{"formula": "wurtzite AlN", "sg": "P63mc", "case": "Os on Al's site, charge -2, spin 3/2, about C3v symmetry, nucleus: Al with 4 N at 1.87 to 1.90 Å, 5.22 Å from the atom with the most spin, mean of 6 alike", "xc": "DD-PBE0 on HSE06 geometries", "remark": "the isotropic part lacks core polarization", "isotropic component of the aluminum-27 hyperfine interaction [MHz]": 3.14, "²⁷Al anisotropic hyperfine constant b (A∥ = a + 2b) [MHz]": 0.28}